Relaxed structures from a DFT study of Si on Hf's site in HfO2 (Pca21)

They can include metastable forms, forms that only their symmetry keeps from distorting, and reference structures, such as a clean host or a free molecule. Many lattices were held, and may come from another functional. Learned potentials proposed many of the starting structures, and made any amorphous part.

A supercell with the defect (31 Hf, 64 O and 1 Si atoms, charge -1, net moment 1 μB), relaxed in r2SCAN:
96
Lattice="10.4922 0 0 0 5.0301 10.1176 5.2461 -10.0602 0" pbc="T T T"
Hf 8.039 -6.198 0.019
Hf 13.309 -6.212 0.009
Hf 5.412 -3.841 0.028
O 6.639 -0.17 1.2
O 4.025 0.206 1.227
O 6.658 -5.218 1.28
O 11.895 -5.228 1.264
O 4.033 -4.857 1.278
O 9.281 -4.834 1.26
O 1.395 -0.215 1.259
O 9.257 0.189 1.265
O 5.931 -7.903 1.817
O 11.188 -7.906 1.844
O 13.798 -7.206 1.85
O 5.951 -2.863 1.84
O 11.186 -2.875 1.827
O 3.346 -2.199 1.762
O 8.563 -2.174 1.8
O 8.576 -7.184 1.864
Hf 5.068 -6.216 2.535
Hf 10.34 -6.188 2.511
Hf 12.952 -3.842 2.529
Hf 10.314 -1.168 2.532
Hf 2.454 1.142 2.523
Hf 7.669 1.102 2.532
Hf 7.694 -3.854 2.555
Hf 5.077 -1.126 2.584
O 6.653 -0.389 3.667
O 3.714 0.048 3.674
O 6.461 -5.247 3.803
O 11.733 -5.234 3.79
O 9.101 -4.879 3.787
O 3.852 -4.819 3.8
O 1.177 -0.18 3.791
O 9.119 0.239 3.806
O 12.415 -2.859 4.339
O 9.777 -2.167 4.334
O 15.021 -7.186 4.36
O 7.213 -2.941 4.415
O 4.567 -2.178 4.362
O 7.108 2.147 4.423
O 1.948 2.156 4.36
O 9.886 -7.154 4.471
Hf 10.672 -3.844 5.045
Hf 8.026 -6.205 5.082
Hf 13.322 -6.157 5.073
Hf 5.431 -3.851 5.071
Hf 2.817 -1.13 5.066
Hf 8.005 -1.142 5.051
Hf 10.659 1.162 5.055
Si 5.62 1.734 5.161
O 6.646 -5.236 6.332
O 11.897 -5.209 6.311
O 14.522 -4.856 6.326
O 9.265 -4.809 6.314
O 11.844 -0.215 6.313
O 9.266 0.198 6.323
O 6.687 -0.234 6.381
O 3.921 0.188 6.36
O 5.939 2.22 6.753
O 5.935 -2.868 6.898
O 11.188 -2.873 6.88
O 3.344 -2.196 6.872
O 8.583 -2.166 6.915
O 0.702 2.159 6.878
O 3.304 2.903 6.915
O 8.562 2.857 6.879
Hf 5.066 -1.1 7.532
Hf 15.571 -6.219 7.598
Hf 10.291 -6.146 7.588
Hf 7.678 -3.836 7.585
Hf 12.948 -3.847 7.59
Hf 10.316 -1.173 7.584
Hf 2.467 1.145 7.562
Hf 7.704 1.128 7.579
O 11.703 -5.213 8.829
O 9.091 -4.818 8.835
O 11.727 -0.199 8.847
O 6.459 -5.22 8.854
O 14.328 -4.843 8.853
O 6.455 -0.177 8.877
O 3.855 0.213 8.88
O 9.086 0.198 8.85
O 7.182 -2.873 9.437
O 12.42 -2.864 9.407
O 4.55 -2.158 9.408
O 9.804 -2.136 9.441
O 1.923 2.162 9.418
O 7.144 2.179 9.363
O 4.557 2.876 9.375
O 9.791 2.86 9.409
Hf 5.409 -3.85 10.116
Hf 10.661 -3.854 10.111
Hf 10.681 1.17 10.112
Hf 2.804 3.854 10.112
Hf 8.031 3.85 10.105

A supercell with the defect (31 Hf, 64 O and 1 Si atoms, charge -1, net moment 1 μB), relaxed in HSE06:
96
Lattice="10.4922 0 0 0 5.0301 10.1176 5.2461 -10.0602 0" pbc="T T T"
Hf 5.409 -8.877 0.004
Hf 10.661 -8.882 0.002
Hf 8.039 -6.203 0.027
Hf 13.311 -6.217 0.017
Hf 10.683 -3.857 0
Hf 5.411 -3.838 0.034
Hf 2.803 -1.182 0.002
O 6.655 -0.156 1.199
O 4.039 0.193 1.231
O 6.671 -5.207 1.283
O 11.908 -5.217 1.268
O 4.046 -4.868 1.283
O 9.295 -4.846 1.261
O 1.407 -0.204 1.262
O 9.27 0.178 1.269
O 5.941 -7.891 1.804
O 11.198 -7.896 1.835
O 13.809 -7.217 1.836
O 5.959 -2.853 1.828
O 11.194 -2.865 1.815
O 3.352 -2.212 1.751
O 8.571 -2.183 1.79
O 8.587 -7.195 1.853
Hf 5.069 -6.22 2.543
Hf 10.342 -6.188 2.516
Hf 12.952 -3.839 2.537
Hf 10.315 -1.173 2.539
Hf 2.453 1.144 2.53
Hf 7.673 1.102 2.534
Hf 7.693 -3.85 2.562
Hf 5.077 -1.132 2.595
O 6.648 -0.38 3.667
O 3.699 0.031 3.672
O 6.449 -5.236 3.806
O 11.72 -5.221 3.794
O 9.087 -4.887 3.788
O 3.84 -4.829 3.804
O 1.163 -0.167 3.792
O 9.109 0.231 3.81
O 7.187 -7.894 4.348
O 15.014 -7.194 4.349
O 12.404 -2.848 4.326
O 9.767 -2.176 4.322
O 7.201 -2.931 4.403
O 4.559 -2.189 4.351
O 7.104 2.16 4.412
O 9.883 -7.156 4.46
Hf 8.025 -6.208 5.09
Hf 13.325 -6.158 5.085
Hf 5.431 -3.848 5.079
Hf 10.671 -3.839 5.053
Hf 2.815 -1.135 5.076
Hf 7.999 -1.142 5.054
Hf 10.656 1.164 5.061
Si 5.625 1.748 5.154
O 6.66 -5.225 6.335
O 11.911 -5.196 6.314
O 14.537 -4.871 6.329
O 9.277 -4.821 6.317
O 11.848 -0.206 6.314
O 9.271 0.189 6.325
O 6.696 -0.231 6.392
O 3.916 0.169 6.374
O 5.947 2.235 6.738
O 5.943 -2.86 6.888
O 11.196 -2.862 6.869
O 3.353 -2.214 6.858
O 8.591 -2.179 6.9
O 0.71 2.168 6.866
O 8.57 2.845 6.87
O 3.311 2.892 6.904
Hf 5.065 -1.103 7.54
Hf 15.573 -6.225 7.605
Hf 10.288 -6.15 7.596
Hf 7.678 -3.831 7.592
Hf 12.947 -3.843 7.6
Hf 10.313 -1.177 7.589
Hf 2.467 1.143 7.567
Hf 7.704 1.127 7.586
O 11.687 -5.202 8.832
O 9.076 -4.831 8.839
O 11.714 -0.188 8.849
O 6.444 -5.209 8.857
O 14.314 -4.855 8.857
O 6.442 -0.166 8.881
O 3.843 0.202 8.887
O 9.072 0.185 8.852
O 7.173 -2.863 9.425
O 12.412 -2.853 9.397
O 4.541 -2.17 9.396
O 9.795 -2.149 9.428
O 1.914 2.173 9.406
O 7.135 2.189 9.352
O 9.783 2.848 9.398
O 4.548 2.865 9.365
Hf 8.031 3.844 10.11

A supercell with the defect (31 Hf, 64 O and 1 Si atoms, charge -1, net moment 1 μB), relaxed in PBEsol:
96
Lattice="10.4922 0 0 0 5.0301 10.1176 5.2461 -10.0602 0" pbc="T T T"
Hf 8.043 -6.198 0.018
Hf 13.311 -6.211 0.007
Hf 5.416 -3.841 0.025
O 6.637 -0.173 1.208
O 4.025 0.207 1.232
O 6.657 -5.221 1.283
O 11.895 -5.23 1.271
O 4.032 -4.854 1.28
O 9.281 -4.834 1.269
O 1.394 -0.217 1.264
O 9.256 0.191 1.271
O 5.931 -7.905 1.816
O 11.19 -7.908 1.84
O 13.8 -7.205 1.846
O 5.952 -2.866 1.839
O 11.187 -2.877 1.826
O 3.346 -2.197 1.761
O 8.565 -2.173 1.799
O 8.578 -7.185 1.86
Hf 5.067 -6.215 2.533
Hf 10.34 -6.194 2.517
Hf 12.952 -3.844 2.527
Hf 10.313 -1.168 2.53
Hf 2.454 1.14 2.52
Hf 7.667 1.103 2.536
Hf 7.694 -3.857 2.553
Hf 5.076 -1.126 2.579
O 6.644 -0.38 3.679
O 3.723 0.056 3.681
O 6.463 -5.248 3.807
O 11.733 -5.237 3.797
O 9.102 -4.882 3.795
O 3.852 -4.822 3.803
O 1.182 -0.185 3.798
O 9.121 0.236 3.811
O 12.416 -2.861 4.337
O 9.776 -2.167 4.332
O 15.019 -7.187 4.357
O 7.212 -2.939 4.41
O 4.563 -2.178 4.357
O 7.109 2.136 4.425
O 1.946 2.154 4.357
O 9.884 -7.166 4.476
Hf 10.674 -3.846 5.043
Hf 8.009 -1.14 5.05
Hf 8.031 -6.208 5.083
Hf 13.316 -6.164 5.072
Hf 5.431 -3.853 5.067
Hf 2.817 -1.13 5.061
Hf 10.664 1.163 5.054
Si 5.608 1.683 5.177
O 6.645 -5.235 6.336
O 11.896 -5.208 6.318
O 14.52 -4.851 6.33
O 9.262 -4.803 6.32
O 11.851 -0.212 6.319
O 3.938 0.206 6.348
O 9.268 0.201 6.329
O 6.676 -0.209 6.367
O 5.946 2.222 6.77
O 5.938 -2.862 6.892
O 11.19 -2.872 6.877
O 3.345 -2.184 6.872
O 8.579 -2.158 6.915
O 0.705 2.16 6.876
O 3.306 2.907 6.916
O 8.565 2.861 6.879
Hf 5.067 -1.096 7.531
Hf 15.571 -6.215 7.595
Hf 10.293 -6.143 7.586
Hf 7.677 -3.836 7.583
Hf 12.949 -3.844 7.587
Hf 10.317 -1.171 7.585
Hf 2.467 1.147 7.562
Hf 7.706 1.133 7.581
O 11.708 -5.214 8.835
O 9.093 -4.814 8.841
O 6.461 -5.219 8.859
O 14.331 -4.838 8.858
O 6.461 -0.18 8.877
O 11.731 -0.199 8.853
O 3.859 0.214 8.879
O 9.091 0.201 8.858
O 7.182 -2.874 9.435
O 12.421 -2.864 9.404
O 4.552 -2.155 9.403
O 9.805 -2.135 9.438
O 1.925 2.16 9.416
O 7.148 2.176 9.368
O 4.559 2.879 9.376
O 9.793 2.863 9.407
Hf 10.665 -3.855 10.109
Hf 5.411 -3.85 10.115
Hf 10.683 1.169 10.113
Hf 2.807 3.855 10.109
Hf 8.035 3.853 10.105

A supercell with the defect (31 Hf, 64 O and 1 Si atoms, charge -1, net moment 1 μB), relaxed in RPBE:
96
Lattice="10.4922 0 0 0 5.0301 10.1176 5.2461 -10.0602 0" pbc="T T T"
Hf 8.043 -6.194 0.008
Hf 5.419 -3.842 0.018
O 6.62 -0.191 1.202
O 4.008 0.223 1.221
O 6.642 -5.235 1.27
O 11.881 -5.244 1.262
O 4.018 -4.839 1.268
O 9.267 -4.822 1.263
O 1.38 -0.231 1.255
O 9.24 0.207 1.26
O 5.916 -7.923 1.84
O 3.333 -2.178 1.782
O 8.553 -2.16 1.815
O 11.172 -7.928 1.858
O 8.56 -7.167 1.882
O 13.78 -7.187 1.873
O 5.938 -2.884 1.86
O 11.172 -2.893 1.85
Hf 5.066 -6.214 2.525
Hf 10.34 -6.2 2.514
Hf 7.697 -3.86 2.546
Hf 12.954 -3.844 2.521
Hf 10.312 -1.164 2.522
Hf 2.459 1.139 2.515
Hf 7.661 1.104 2.537
Hf 5.079 -1.12 2.571
O 6.653 -0.395 3.673
O 3.755 0.089 3.684
O 6.479 -5.264 3.795
O 11.747 -5.254 3.788
O 9.12 -4.873 3.788
O 3.866 -4.811 3.792
O 1.201 -0.201 3.789
O 9.135 0.249 3.8
O 15.032 -7.174 4.379
O 7.233 -2.958 4.433
O 12.436 -2.875 4.361
O 4.58 -2.16 4.378
O 9.793 -2.15 4.353
O 1.959 2.138 4.379
O 9.889 -7.176 4.499
O 7.111 2.11 4.456
Hf 10.676 -3.847 5.035
Hf 2.827 -1.118 5.049
Hf 8.011 -1.141 5.046
Hf 10.668 1.161 5.048
Hf 8.034 -6.21 5.075
Hf 13.309 -6.17 5.061
Hf 5.431 -3.857 5.057
Si 5.594 1.651 5.192
O 6.628 -5.248 6.324
O 11.881 -5.222 6.308
O 9.249 -4.786 6.31
O 14.503 -4.831 6.318
O 6.657 -0.204 6.339
O 11.848 -0.223 6.311
O 3.952 0.245 6.319
O 9.259 0.214 6.32
O 5.922 2.195 6.791
O 5.922 -2.873 6.91
O 11.174 -2.887 6.899
O 3.326 -2.149 6.897
O 8.561 -2.135 6.943
O 0.688 2.143 6.899
O 3.287 2.93 6.943
O 8.546 2.882 6.901
Hf 5.07 -1.088 7.518
Hf 15.57 -6.21 7.587
Hf 10.297 -6.14 7.576
Hf 7.677 -3.838 7.575
Hf 12.953 -3.842 7.576
Hf 10.322 -1.166 7.581
Hf 7.706 1.134 7.569
Hf 2.471 1.151 7.556
O 6.478 -5.232 8.848
O 11.728 -5.227 8.824
O 9.11 -4.797 8.83
O 14.348 -4.821 8.846
O 11.748 -0.211 8.845
O 9.107 0.22 8.849
O 6.478 -0.194 8.86
O 3.876 0.229 8.862
O 12.439 -2.88 9.424
O 4.57 -2.135 9.426
O 1.942 2.143 9.439
O 7.165 2.161 9.386
O 4.577 2.897 9.395
O 9.811 2.883 9.429
O 7.199 -2.891 9.456
O 9.824 -2.115 9.461
Hf 10.666 -3.856 10.099
Hf 5.411 -3.85 10.11
Hf 13.311 -1.176 10.116
Hf 10.681 1.167 10.109
Hf 2.807 3.859 10.101
Hf 8.037 3.858 10.097
